First-principles data

Q: What does PBEsol ΔSCF on r²SCAN+rVV10 geometries give for a surface Hf atom (bonded to 6 O, and to N of the adsorbate; 0.9 Å below the adsorbate-free surface's top heavy atom) beside the adsorbed product of the step O-H* + Hf(NEtMe)4 → O-Hf(NEtMe)3* + HNEtMe on hydroxyl-covered monoclinic HfO2(001) with a bridging OH density of 7.6 × 10¹⁴ cm⁻² (coverage 0.95 × 10¹⁴ cm⁻²) (remark: its lab check passed, but had no case like this; the product may have lower forms; less sure for a transition metal in a compound)?
A: The Hf 4f7/2 core-level shift with respect to the substrate line is -0.04 eV.